[r2SCAN+rVV10] Bi2MgO4 in P42/mbc: density = 7.60 g/cm³, energy above competing phases = 23 meV/atom, cohesive energy = 4.42 eV/atom
[r2SCAN] ErNbRu2 in Fm-3m: density = 11.29 g/cm³, energy above competing phases = 39 meV/atom, states at Fermi level = 0.16 per eV per atom
[r2SCAN] Be3B8O6N6 in Pmm2: density = 2.53 g/cm³, energy above competing phases = 81 meV/atom, cohesive energy = 6.62 eV/atom
[r2SCAN] MgRh2PdBi2 in Cmmm: density = 9.94 g/cm³, energy above competing phases = 177 meV/atom, cohesive energy = 3.72 eV/atom, states at Fermi level = 0.51 per eV per atom
[r2SCAN] weberite-type Ag2Te2O7: density = 6.84 g/cm³, energy above competing phases = -1 meV/atom, cohesive energy = 3.51 eV/atom
[r2SCAN+U] Ba5AuV3O12 in P6_3/m: density = 5.35 g/cm³
[r2SCAN] zinc-blende gallium phosphide: density = 4.13 g/cm³, energy above competing phases = -459 meV/atom, cohesive energy = 3.64 eV/atom; vs lab value: density 4.13 g/cm³ (theoretical density), cohesive energy 163 kcal/mol (four-coordinate structure)
[r2SCAN] K2Mg2Zn15 in R-3m: density = 5.58 g/cm³, energy above competing phases = 107 meV/atom, cohesive energy = 1.44 eV/atom, states at Fermi level = 0.34 per eV per atom
[r2SCAN] Be3Hf2O7 in P-42_1m: density = 7.58 g/cm³, energy above competing phases = 128 meV/atom, cohesive energy = 6.93 eV/atom
[r2SCAN+U] K2Ni3TeO8 in P2_1/c: density = 4.39 g/cm³, energy above competing phases = 11 meV/atom
[r2SCAN] GdBiFe2O6 in Pmc21: density = 8.13 g/cm³, energy above competing phases = 20 meV/atom, cohesive energy = 5.37 eV/atom
[r2SCAN] TlSbTeSe in R3m: density = 6.98 g/cm³, energy above competing phases = 8 meV/atom, cohesive energy = 2.67 eV/atom